ordered PtGeTe0.75S0.25 in R3, #146 by DFT (PBEsol) => S-wave velocity of the polycrystalline material 2.562 km s⁻¹, Debye temperature derived from elastic moduli 315.1 K
TaNbRu3 in Cmcm, #63 by PET-OMat-S (machine-learned potential) => S-wave velocity of the polycrystalline material 2.389 km s⁻¹, Debye temperature derived from elastic moduli 318.3 K
SrCa3Sn2O8 in Pm by rigid-ion Morse (force field) => S-wave velocity of the polycrystalline material 3.487 km s⁻¹, Debye temperature derived from elastic moduli 484.7 K
CsLuScF7 in Amm2, #38 by SevenNet-0 (machine-learned potential) => S-wave velocity of the polycrystalline material 2.652 km s⁻¹, Debye temperature derived from elastic moduli 347.7 K